Calculated properties

Calculations on the gas-phase ion-pair formation e⁻ + Te(NH2)(NEt2) → Te(NEt2)⁺ + NH2⁻ + e⁻ with PBE0-D3(BJ)//ωB97X-D3(BJ) (remark: not checked against measurements; a ground state's spin is unsure) yield a thermochemical threshold energy at 0 K of 8.83 eV. Calculations on the gas-phase ion-pair formation e⁻ + Si(OMe)2(OEt) → Si(OMe)(OEt)⁺ + OCH3⁻ + e⁻ with CCSD(T)//ωB97X-D3(BJ) (remark: not checked against measurements) yield a thermochemical threshold energy at 0 K of 9.79 eV. Calculations on the gas-phase dissociative electron attachment e⁻ + CrO2(NMe2)2 → CrO2(NMe2)⁻ + NMe2 with r2SCAN-D4//ωB97X-D3(BJ) (remark: not checked against measurements; the double hybrid and the other functionals disagree) yield a thermochemical threshold energy at 0 K of 0.96 eV. Calculations on gas-phase electron-impact dissociative ionization of NbF₅·py to NbF₄·py⁺ + a neutral F atom, with 2 electrons outgoing (py: pyridine) with B2GP-PLYP-D3(BJ)//ωB97X-D3(BJ) (remark: not checked against measurements) yield a thermochemical threshold energy at 0 K of 12.14 eV. Calculations on the gas-phase ion-pair formation e⁻ + Sc(OH)(OEt)2 → Sc(OEt)2⁺ + OH⁻ + e⁻ with ωB97M-V//ωB97X-D3(BJ) (remark: not checked against measurements) yield a thermochemical threshold energy at 0 K of 9.28 eV. With B2GP-PLYP-D3(BJ)//ωB97X-D3(BJ), we obtain for the gas-phase dissociative electron attachment e⁻ + SeH(hmds) → SeH⁻ + hmds (hmds: bis(trimethylsilyl)amido) (remark: not checked against measurements) a thermochemical threshold energy at 0 K of 0.55 eV. Calculations on the gas-phase dissociative ionization e⁻ + YCl2(OSiMe3) → YCl2⁺ + OSiMe3 + 2 e⁻ with CCSD(T)//ωB97X-D3(BJ) (remark: not checked against measurements) yield a thermochemical threshold energy at 0 K of 12.60 eV. Calculations on the gas-phase dissociative ionization e⁻ + SePhCl → SePh + Cl⁺ + 2 e⁻ with r2SCAN-D4//ωB97X-D3(BJ) (remark: not checked against measurements) yield a thermochemical threshold energy at 0 K of 15.50 eV. Calculations on the gas-phase dissociative electron attachment e⁻ + P(SiMe3)Cl2 → PCl2⁻ + SiMe3 with ωB97M-V//ωB97X-D3(BJ) (remark: not checked against measurements) yield a thermochemical threshold energy at 0 K of 1.36 eV. Calculations on the gas-phase dissociative ionization e⁻ + Rh(NMe2)2 → Rh(NMe2)⁺ + NMe2 + 2 e⁻ with CCSD(T)//ωB97X-D3(BJ) (remark: not checked against measurements; a large triples correction; a ground state's spin is unsure) yield a thermochemical threshold energy at 0 K of 9.80 eV. Calculations on the gas-phase dissociative ionization e⁻ + Y(NEtMe)2(OH) → Y(NEtMe)2⁺ (rearranged) + OH + 2 e⁻ with ωB97M-V//ωB97X-D3(BJ) (remark: not checked against measurements) yield a thermochemical threshold energy at 0 K of 10.26 eV. With CCSD(T)//ωB97X-D3(BJ), we obtain for the electron-induced dipolar dissociation of gaseous HfF₄(C₂H₄) into F⁻ and HfF₃(C₂H₄)⁺ (remark: not checked against measurements) a thermochemical threshold energy at 0 K of 9.93 eV. With CCSD(T)//ωB97X-D3(BJ), we obtain for the gas-phase ion-pair formation e⁻ + Si(iBu)Cl3 → Si(iBu)Cl2⁺ + Cl⁻ + e⁻ (remark: not checked against measurements) a thermochemical threshold energy at 0 K of 8.20 eV. Calculations on the gas-phase dissociative electron attachment e⁻ + CrO2(OH)(OtBu) → CrO2(OtBu) + OH⁻ with r2SCAN-D4//ωB97X-D3(BJ) (remark: not checked against measurements; the double hybrid and the other functionals disagree) yield a thermochemical threshold energy at 0 K of 2.18 eV. With CCSD(T)//ωB97X-D3(BJ), we obtain for the gas-phase dissociative ionization e⁻ + GaH(NMe2)2 → GaH(NMe2) + NMe2⁺ (rearranged) + 2 e⁻ (remark: not checked against measurements) a thermochemical threshold energy at 0 K of 9.05 eV. With PBE0-D3(BJ)//ωB97X-D3(BJ), we obtain for the gas-phase ion-pair formation e⁻ + YCl2(NEt2) → YCl2⁻ + NEt2⁺ (rearranged) + e⁻ (remark: not checked against measurements) a thermochemical threshold energy at 0 K of 7.48 eV.